{"compound": "adsorbed CH2OH on Mo(110) (cyclopentadienyl precoverage 2.3 nm⁻²)", "system": "lateral cell area: 1.75 nm²", "method": "optB88-vdW//rev-vdW-DF2", "remark": "the same calculation in rev-vdW-DF2 missed its lab check on clean surfaces", "formation energy (against CH4(g), H2O(g) and H2(g)) [eV]": 0.60}
{"compound": "gaseous AsS2⁺", "system": "singlet, rearranged, cation of: arsenic disulfide", "method": "ωB97X-D3(BJ)", "Hirshfeld charge on the As atom [e]": 0.65, "Hirshfeld charge on each S atom [e]": 0.17}
{"compound": "first intermediate in the aqueous cleavage of the Si-N bond of Si(SiH3)(NH2)2-NHSiH3 (a cluster model of silicon-rich nitride) by HF2⁻", "system": "3 further explicit waters, etchant at 1 mol/L, associative path; at this point: adduct", "method": "B3LYP-D4/C-PCM", "Si-N distance (bond to the leaving group) [Å]": 1.738, "Si-F distance (new bond) [Å]": 1.750, "angle between the new bond and the bond to the leaving group [degrees]": 90}
{"compound": "surface-bound SiFCH3 on PtSi (011) in the b < a < c axis setting, Si-terminated", "method": "rev-vdW-DF2", "remark": "this method missed its lab check", "formation energy (against CH4(g), SiH4(g), HF(g) and H2(g)) [eV]": -1.53}